First-principles data

LDA gives MoSnS2Te2 in C2, #5 (remark: doubtful: it includes the strain energy of another functional's geometry) a formation energy of -0.1 eV per atom.

rVV10 gives ZrPt2S5Se in Cm, #8 a bulk modulus of 39 GPa.

HSE06 predicts that NiGe in P2_13, #198 has a calculated band gap of 0.0 eV.

PBEsol gives Rb3Cl2Br in P-3m1, #164 a shear modulus (Hill average) of 7.93 GPa, a Young's modulus (Hill average) of 20.39 GPa, an elastic constant C11 of 25.92 GPa, an elastic constant C12 of 8.91 GPa and an elastic constant C13 of 12.77 GPa.

PBEsol predicts that Ni2Sn in Fd-3m, #227 has a lowest optical phonon at the zone centre (negative if imaginary) of -79.49 cm⁻¹.

LDA predicts that Kr in Pm-3n, #223 (remark: without LO-TO splitting) has a highest zone-center phonon frequency of 100 cm⁻¹.

PBEsol predicts that MnAl2S2Se2 in P1, #1 has a calculated band gap of 1.3 eV.

PBEsol predicts that CuInSiS4 in I-4, #82 ((001)-plane biaxial strain: +1%, cell clamped out of plane) has a static dielectric constant of 10.

r²SCAN-L gives BeZnS2 in R3m, #160 ((0001)-plane biaxial strain: +1.6%, cell clamped out of plane) a calculated band gap of 3.3 eV.

PBEsol gives Pb6CdSTe6 in R3m, #160 a lowest optical phonon at the zone centre (negative if imaginary) of 23.75 cm⁻¹.

PBEsol gives Pt5PdSi3 in Amm2, #38 (remark: without LO-TO splitting) a highest zone-center phonon frequency of 391 cm⁻¹.

PBEsol predicts that YSc2In3S6 in C2/m, #12 has a transverse speed of sound in a polycrystal of 2.595 km/s and an elastic Debye temperature of 304.1 K.

HSE06 gives Cd3Se2Te in Imm2 a lowest optical phonon at the zone centre (negative if imaginary) of 40.73 cm⁻¹.

DD-r²SCANH predicts that LaAgCdSb2 in P3m1, #156 (under +1.5% shear between [11-20] and [1-100]) has a calculated band gap of 0.7 eV.

r²SCAN gives ordered Ge0.75Si0.25 in R-3m, #166 a calculated smallest direct gap of 0.774 eV.

PBEsol predicts that AuGeTe4 in C2/m, #12 (+2.4% equibiaxial strain in (010)) has a density of states within about 0.2 eV of the Fermi level of 0.535 states/eV per atom and a mean in-plane stress, positive in tension of 1.899 GPa.